Simulation summary

Task: estimate the PET-OMat-S (machine-learned potential) result for Ca2MgNBi (space group P4/mmm).
Answer: lowest optical phonon at the zone centre (negative if imaginary) 73.04 cm⁻¹

Task: estimate the r2SCAN meta-GGA result for Sc2Ru3Ir (space group R-3m) (on the lattice of Sc2Fe3Ir) (remark: without LO-TO splitting).
Answer: highest zone-center phonon 337 cm-1

Task: estimate the PET-OMat-S+D3(BJ) (machine-learned potential) result for Al2SSeTe (space group Cm).
Answer: bulk modulus 30 GPa

Task: estimate the GW (G0W0@r2SCAN) result for In2Al3As5 (space group R3m).
Answer: calculated smallest direct gap 1.665 eV

Task: estimate the rSCAN result for SnTeH2 (space group R-3m).
Answer: density of states within about 0.2 eV of the Fermi level 0.383 states/eV per atom

Q: What does DFT (PBEsol) give for HgCd3S2Se2 (space group Pmm2) (remark: without LO-TO splitting)?
A: The highest zone-center phonon is 269 cm-1.

Q: What does PBEsol+SOC give for Cr2IrAu5 (space group I4/mmm)?
A: The magnetic moment is 0.99 μB/atom.

Q: What does DFT (PBEsol) give for Ni5Ag (space group P4/mmm)?
A: The formation energy is 0.12 eV/atom.